Simulation summary

## NiCoLaCa (space group Amm2)
r²SCAN results
ρ_calc: 5.537 g cm⁻³
mean nearest-neighbour (NN) spacing: 2.603 Å
lattice parameter a: 3.968 Å
lattice parameter b: 4.136 Å
lattice parameter c: 10.84 Å
avg. NN distance at the Co site (2 neighbors): 2.275 Å

## Au2HfCl2Br4 (space group C2/m)
r²SCAN results
ρ_calc: 5.221 g cm⁻³
lattice parameter b: 8.268 Å
β (conventional cell): 111.8 °
avg. NN distance at the Au site (11 neighbors): 3.735 Å